Calculated properties

ZB InP, under 1 GPa pressure by B3LYP → calculated direct band gap 1.844 eV; vs measured: InP (sphalerite, F-43m) at ambient pressure: band gap = 1.35 eV (at Γ)